DFT results

RPBE predicts that RuAl (CsCl prototype), Σ3 (112)[1-10] symmetric tilt grain boundary, P on Al site (one solute atom per 0.87 nm²) (remark: not checked against measurements) has a segregation energy from a substitutional site in bulk RuAl (negative if bound) (most stable site) of 0.01 eV.